Simulation summary

At the DFT-r2SCAN level, a complex of a scandium-for-silicon substitution and interstitial carbon in 4H-SiC (4H polytype, charge state +1, Si site: 4 C neighbours at 1.88–1.89 Å, C site: 4 Si neighbours at 1.89 Å) (remark: such values missed their lab check; the frozen core may make Si's shifts 10 to 20% too large) shows an initial-state Si 2p binding-energy shift from the perfect crystal (one atom 2.8 Å from the defect's centre) of 0.68 eV, an initial-state Si 2p binding-energy shift from the perfect crystal (one atom 2.9 Å from the defect's centre) of 0.15 eV, an initial-state Si 2p binding-energy shift from the perfect crystal (mean over 2 atoms 3.1 Å from the defect's centre) of 0.79 eV, an initial-state Si 2p binding-energy shift from the perfect crystal (mean over 2 atoms 3.5 Å from the defect's centre) of 0.30 eV, an initial-state Si 2p binding-energy shift from the perfect crystal (one atom 3.7 Å from the defect's centre) of 0.35 eV and an initial-state Si 2p binding-energy shift from the perfect crystal (one atom 4.6 Å from the defect's centre) of 0.64 eV.

According to DFT-r2SCAN, a complex of platinum on a lattice site and tellurium on a lattice site in Si (net charge 0 e) (remark: such values missed their lab check; the ground state's spin is unsure; one k-point can split like atoms by about 0.3 eV; the frozen core may make Si's shifts 10 to 20% too large) has an initial-state Si 2p binding-energy shift from the perfect crystal (one atom 4.0 Å from the defect's centre, the higher in value of 2 sorts there) of 0.15 eV, an initial-state Si 2p binding-energy shift from the perfect crystal (one atom 4.1 Å from the defect's centre) of -0.17 eV, an initial-state Si 2p binding-energy shift from the perfect crystal (one atom 4.9 Å from the defect's centre, the lower in value of 2 sorts there) of -0.34 eV and an initial-state Si 2p binding-energy shift from the perfect crystal (mean over 2 atoms 4.9 Å from the defect's centre, the higher in value of 2 sorts there) of -0.23 eV.